DFT results

When Ag2 Hg2 I3 (C2/m) is calculated with r2SCAN+rVV10, the perceptual lightness L* is 50, the CIELAB a* is 0.00, the color parameter b* is -8 and the C*ab is 8.
We ran r2SCAN meta-GGA on Na1 O4 Rb3 Ti1 (P2_1/c) and found that its r2SCAN gap without SOC is 4.00 eV.